First-principles data

rhombohedral Ag₃Bi₃TiSe₈ (R3̄m) | r2SCAN+rVV10 | formation energy from the elements: -0.49 eV atom⁻¹
tetragonal Rb₂FeIF₆ (I4/mmm) | r2SCAN+U | formation energy from the elements: -2.37 eV atom⁻¹
BeGa2S4 (I-4) | r²SCAN | formation energy from the elements: -0.94 eV atom⁻¹
spinel Mn₂FeO₄ (I4₁/amd) | r2SCAN+U | formation energy from the elements: -1.90 eV atom⁻¹
tetragonal Hf₃Pd₄In (P4/mmm) | r²SCAN | formation energy from the elements: -0.64 eV atom⁻¹
Sr3NAt3 (C2/m) | r2SCAN+rVV10 | formation energy from the elements: -1.43 eV atom⁻¹
trigonal Rb₃Cu₂NiCl₉ (P3̄m1) | r2SCAN+U | formation energy from the elements: -1.37 eV atom⁻¹
trigonal NiRhF₆ (P312) | r2SCAN+U | formation energy from the elements: -1.94 eV atom⁻¹